First-principles data

r2SCAN gives a bismuth-on-aluminum substitution in cubic PtAl<sub>2</sub> (Fm-3m, cubic) a Bi Bader charge of 0.23 e, a local magnetic moment on Bi of 0 μB, a relaxation volume ΔV<sub>rel</sub> of 12.9 Å³, a closest Bi-Pt contact of 2.71 Å and a closest Bi-Al contact of 3.04 Å.
r2SCAN predicts that a bismuth-on-gallium substitution in GaAs (charge +2, atom: Bi with 4 As at 2.69 to 2.70 Å, part of the defect) has a QTAIM atomic charge of Bi in the ground state of 0.57 e.
r2SCAN gives a bismuth-on-ruthenium substitution in cubic RuAl (Pm-3m, cubic) a Bi Bader charge of -0.57 e, a local magnetic moment on Bi of 0 μB, a relaxation volume ΔV<sub>rel</sub> of 12.5 Å³, a closest Bi-Al contact of 2.82 Å and a closest Bi-Ru contact of 2.91 Å.
r2SCAN gives a bismuth-on-titanium substitution in tetragonal TiAlN<sub>2</sub> (I4<sub>1</sub>/amd, tetragonal) (an ordered alloy) a Bi Bader charge of 1.64 e, a local magnetic moment on Bi of 0 μB, a relaxation volume ΔV<sub>rel</sub> of 16.2 Å³ and a closest Bi-N contact of 2.25 Å.
r2SCAN gives Bi migration by the vacancy mechanism in Os (P63/mmc) (on Os's site, paired with a vacancy of Os) a Q<sub>Bader</sub>(Bi), lowest-energy state of 0.61 e, a magnetic moment of Bi in the lowest-energy state of 0 μB, a relaxation volume Ω<sub>rel</sub> of the lowest-energy state of 3.8 Å³ and a nearest bismuth-osmium separation in the lowest-energy state of 2.68 Å.